{"formula": "MoVSe4", "sg": "P-6m2, No. 187", "xc": "rev-vdW-DF2", "largest spin moment on one atom [μB]": 0.833}
{"formula": "MgSiO2I2", "sg": "Pmm2", "xc": "PBE+D3(BJ)", "volume [Å³/atom]": 19}
{"formula": "Zr2VN", "sg": "P63/mmc", "xc": "r²SCAN", "density of states within about 0.2 eV of the Fermi level [states/eV per atom]": 0.585, "spin polarisation near the Fermi level [%]": -2.71, "largest spin moment on one atom [μB]": 1.666}
{"formula": "PtPdGeSi", "sg": "Pm, No. 6", "case": "[100] axis strained uniaxially by -3%", "xc": "PET-OMat-S (machine-learned potential)", "volume [Å³/atom]": 16}
{"formula": "InGa3SbAs3", "sg": "Pmm2", "xc": "PET-OMAD-S+D3(BJ) (machine-learned potential)", "volume [Å³/atom]": 24}
{"formula": "simple cubic bismuth", "xc": "GGA-PBE", "lattice constant a [Å]": 3.274, "density [g/cm³]": 9.887, "mean distance to the nearest neighbour [Å]": 3.274, "shortest distance from Bi to its first shell of neighbours [Å]": 3.274, "longest distance from Bi to its first shell of neighbours [Å]": 3.274, "measured": "Bi (R-3m): density = 9.807 g/cm³ (293 K)"}
{"formula": "WMoSe4", "sg": "P-6m2, No. 187", "case": "-0.8% isotropic strain within the (0001) plane", "xc": "GFN1-xTB (tight binding)", "hole mass (harmonic mean over directions) [m_e]": 0.720, "energy relative to the unstrained cell [meV/atom]": 1.338, "mean in-plane stress, positive in tension [GPa]": -1.428}
{"formula": "BaCuP", "sg": "P6_3/mmc, No. 194", "xc": "vdW-DF", "density of states within about 0.2 eV of the Fermi level [states/eV per atom]": 0.064}
{"formula": "L12 LaPd3", "sg": "Pm-3m, No. 221", "case": "-3% isotropic strain within the (001) plane", "xc": "GGA-PBE", "remark": "without LO-TO splitting", "highest zone-center phonon frequency [cm-1]": 169}
{"formula": "PbBi", "sg": "C2/m, No. 12", "case": "[100] axis strained by +1%, remaining dimensions unchanged", "xc": "PET-OMAD-S (machine-learned potential)", "remark": "doubtful: it relaxed to a cell whose proportions differ from the given one's by over 8%", "energy relative to the unstrained cell [meV/atom]": 0.574, "uniaxial stress, positive in tension [GPa]": 0.543}
{"formula": "Sr2YNi3O8", "sg": "P4/mmm", "xc": "PBE+U", "largest spin moment on one atom [μB]": 1.570}
{"formula": "HfSeTe", "sg": "P-6m2, No. 187", "case": "-1.5% isotropic strain within the (0001) plane", "xc": "rev-vdW-DF2", "lattice constant a [Å]": 3.686, "lattice constant c [Å]": 13.65, "density [g/cm³]": 7.963, "mean distance to the nearest neighbour [Å]": 2.788, "shortest distance from Hf to its first shell of neighbours [Å]": 2.705, "longest distance from Hf to its first shell of neighbours [Å]": 2.871}
{"formula": "moissanite-6H (silicon carbide)", "case": "initial structure: P63mc", "xc": "r2SCAN+D3(BJ)", "remark": "doubtful: it includes the strain energy of another functional's geometry", "energy relative to the Pmma structure [meV/atom]": -908.8}
{"formula": "InSbS4", "sg": "Cmmm, No. 65", "case": "under an applied pressure of 8 GPa", "xc": "optB88-vdW", "remark": "doubtful", "density of states within about 0.2 eV of the Fermi level [states/eV per atom]": 0.144}
{"formula": "Pt6AgIn", "sg": "P4/mmm, No. 123", "case": "+2% isotropic strain within the (110) plane", "xc": "SCAN", "density of states within about 0.2 eV of the Fermi level [states/eV per atom]": 0.898}
{"formula": "LiPd", "sg": "P-6m2, No. 187", "xc": "r²SCAN", "calculated band gap [eV]": 0.0}